Calculated properties

| formula | symmetry | case | method | magnetization M [Bohr magnetons per atom] |
|---|---|---|---|---|
| BiMnSe3(100) | #11 | 12.0 Å film | DFT-LDA | 0.73 |